DFT results

LAK on r²SCAN geometries gives an O atom (bonded to 2 Ga and 1 Zn at 1.84 to 1.95 Å) in a-InGaZnO4 obtained at a quenching rate of 3 K ps⁻¹ (defect-free, melt-quenched sample 5) (remark: such values missed their lab check; a learned potential made the glass) a NQCC C_Q for ¹⁷O of 5.50 MHz.